YSc3Al4O12 (Pm); rMS-RPBEl (remark: doubtful: it includes the strain energy of another functional's geometry); ScAlO3–YAlO3 mixing energy (Pnma endmembers as reference) 10.07 meV per atom